MnRuSi4 in P4/mmm, #123 (constrained to the MnFeSi4 lattice) was studied in r²SCAN, where its density of states within about 0.2 eV of the Fermi energy equals 0.437 states/eV per atom.